{"formula": "Ba1 O2 Pb1", "sg": "Pmc21, No. 26", "xc": "HSE06+D3", "remark": "doubtful: the cell and its end members may not have kept one structure", "ΔE_mix vs. Pbcm PbO and Pbcm BaO [meV/atom]": -40.11}